Simulation summary

1. thermal ALD-Ir on Ir(111) (precursor: Ir(MeCp)(chd), reactant: N2H4), doses: 10 Pa for 2 s then 100 Pa for 10 s, with 5 s purges, chd: 1,3-cyclohexadiene: a mean-field microkinetic model on rev-vdW-DF2 (worse than guessing on published processes) (remark: this model missed its lab check; the model has no sink for the precursor's carbon, so any that stays limits growth; no growth of Ir, with solid C favoured; that may be false, as this functional puts deposition too far uphill; not yet steady) net GPC (Ir, 100 °C) 0.00 atoms/nm²